Computed values

At the HSE06 level, Cd3Mg2STe4 [Cm, #8] shows a θD from elastic constants of 186.0 K.

According to PBEsol, Ti2BiAs [R-3m, #166] has a θD from elastic constants of 306.6 K.

According to PBEsol, NaAg2YCl6 [R3] has a θD from elastic constants of 161.4 K.

At the PBEsol level, NbMo5 [Cmmm, #65] shows a θD from elastic constants of 447.8 K.